Computed values

Compound & Space group & Case & Method & Remark & Result \\
\hline
HgZn$_5$Se$_2$Te$_4$ & P3m1, no. 156 & - & MVS & - & hole eff. mass (directional harmonic avg.) 0.392 mₑ \\
V$_{10}$CuAg & C2/m, no. 12 & - & PET-MAD-S 1.6 (machine-learned potential) & - & incompressibility 164 GPa \\
CuCdAlTe3 & Cm & - & HISS & - & volume per atom 30 Å³/atom \\
HfMo2O8 & P-3m1 & -3.6% biaxial strain in the (0001) plane & vdW-DF2 & - & total energy per atom referenced to zero strain 17.17 meV/atom; direction-averaged in-plane stress σ$_{ip}$ (positive for tension) -4.357 GPa \\
Ti$_3$TaIn$_2$ & P4/mmm, no. 123 & at 2.5 GPa & DFT (PBEsol) & - & minimum optical phonon frequency ω$_{min}$ at the Γ point (imaginary modes negative) 98.74 cm-1 \\
Y$_2$SnS & R$\bar{3}$m, no. 166 & - & DFT-LDA & - & minimum optical phonon frequency ω$_{min}$ at the Γ point (imaginary modes negative) 104.2 cm-1 \\
Mo$_2$WRh$_5$ & Amm2, no. 38 & - & DFT (PBEsol) & - & electronic DOS in a window of about ±0.4 eV centered on the Fermi energy 0.766 states/eV per atom; isotropic shear modulus μ (Hill approximation) 160.5 GPa; Hill Young's modulus E$_H$ 409.9 GPa; highest Gamma-point phonon wavenumber of the calculated cell 249.8 cm-1; energy relative to the composition-weighted average of Mo$_3$Rh$_5$ and W$_3$Rh$_5$ in their Amm2 forms -6.172 meV/atom; Voigt-Reuss-Hill Poisson ratio ν$_{VRH}$ 0.277 \\
GePb$_2$SiC$_3$Sn & P1, no. 1 & - & HSE06 hybrid DFT & - & volume per atom 18 Å³/atom \\
In$_3$GaP$_3$As & Cm, no. 8 & - & HSE06 hybrid DFT & - & computed minimum direct band gap 1.126 eV \\
MnNi$_5$ & Cmmm, no. 65 & +3.38% shear strain between [100] and [010] & HSE06 hybrid DFT & - & electronic DOS in a window of about ±0.2 eV centered on the Fermi energy 0.291 states/eV per atom; spin polarization P close to the Fermi level -24.99 %; largest local spin magnetic moment μ$_{spin}$ 3.994 μ_B; total energy per atom referenced to zero strain 4.113 meV/atom; shear component of the stress tensor 3.551 GPa \\
RbSiH$_2$ & C2, no. 5 & - & r2SCAN+D4 & - & heat of formation -0.2 eV atom⁻¹ \\
Hf$_4$N & Pm$\bar{3}$m, no. 221 & - & DFT (PBEsol) & - & heat of formation -0.8 eV atom⁻¹ \\
WAs2 & C2/m & +1% biaxial strain in the (001) plane & MS-B86bl & - & computed energy band gap 0.0 eV \\
ZrS2Br2 & C2/m & +2% biaxial strain in the (001) plane, other dimensions held & HSE06+D3 & without LO-TO splitting & top zone-centre optical mode 575 cm-1 \\
Ta5W & Cmmm & - & DFT (PBEsol) & - & computed energy band gap 0.0 eV \\
Ti$_2$SnN & R$\bar{3}$m, no. 166 & - & r2SCAN meta-GGA & - & heat of formation -1.1 eV atom⁻¹ \\
CuAlF6 & R-3 & - & SevenNet-0 (machine-learned potential) & - & volume per atom 12 Å³/atom \\
2H-tungsten diselenide & - & +4.5% biaxial strain in the (0001) plane & GFN1-xTB (tight binding) & - & total energy per atom referenced to zero strain 44.40 meV/atom; direction-averaged in-plane stress σ$_{ip}$ (positive for tension) 7.813 GPa \\
CuC$_2$N$_2$O$_2$ & P$\bar{1}$, no. 2 & - & r2SCAN+D3(BJ) & not the ground state & largest local spin magnetic moment μ$_{spin}$ 0.687 μ_B \\
CaSnI4 & C2/m & - & rVV10 & - & computed energy band gap 2.0 eV \\
ordered Cd$_{0.5}$Hg$_{0.5}$O & P6$_3$/mmc, no. 194 & - & DFT (PBEsol) & - & heat of formation -0.7 eV atom⁻¹ \\
Mn$_2$PtPd & P4/mmm, no. 123 & - & SevenNet-0 (machine-learned potential) & not the ground state; without LO-TO splitting & top zone-centre optical mode 202 cm-1 \\
Ti$_4$W$_5$ & P$\bar{3}$m1, no. 164 & - & DFT (PBEsol) & - & incompressibility 205 GPa \\
Sr$_2$Ag$_3$In & Cm, no. 8 & on the lattice of Ba2Ag3In & DFT (PBEsol) & - & electron-phonon coupling parameter 0.380; mean free path of electrons at 300 K 5.530 nm \\